Computed values

Calculations on (Y, V) co-doped rutile TiO2 with 1 Y and 1 V on Ti sites in 16 formula units (lowest arrangement found, stress-free, space group P1) with DD-PBE0 on r2SCAN+rVV10 geometries (remark: not checked against measurements; the rutile cell can't hold a distortion that may lower it) yield a computed band-gap energy of 2.89 eV. With LDA, we obtain for centrosymmetric orthorhombic (Pbcn) HfO2 with Sc dopants on 6.25% and W dopants on 3.12% of the metal sites (stress-free, one quasi-random Hf29Sc2WO64 cell) (remark: not checked against measurements) a computed band-gap energy (counting any defect levels) of 3.07 eV.